First-principles data

We ran ωB97X-D3(BJ) on gaseous ScCl3(py) (name: trichloro(pyridine)scandium) and found that its Sc partial atomic charge (Hirshfeld) is 0.47 e, its Hirshfeld partial charge on each chlorine atom is -0.27 e and its Hirshfeld charge on the pyridine ligand is 0.35 e.
When gaseous ScCl2(NiPr2)⁺ (doublet, cation of: dichloro(diisopropylamido)scandium) is calculated with ωB97X-D3(BJ), the Sc partial atomic charge (Hirshfeld) is 0.63 e, the Hirshfeld partial charge on each chlorine atom is -0.18 e, the stockholder charge on the diisopropylamide ligand is 0.74 e, the Sc Hirshfeld spin population is 0.03, the Hirshfeld N_α − N_β for each Cl atom is 0.01 and the spin population on the N(iPr)2 ligand (Hirshfeld) is 0.95.